| Crystal | Symmetry | System | Functional | Modulus of rigidity [GPa] | E [GPa] |
|---|---|---|---|---|---|
| Ta2NiC2 | Immm, orthorhombic | - | r2SCAN meta-GGA | 129.3 | 340 |
| Ta2ReCo | Fm-3m, cubic | non-spin-polarized | r2SCAN meta-GGA | 89 | 240 |
| TmNi2Sn | Fm-3m | - | DFT (PBE) | 35.5 | 97 |
| Ta2B | I4/mcm, tetragonal | - | DFT (PBE) | 178.1 | 432 |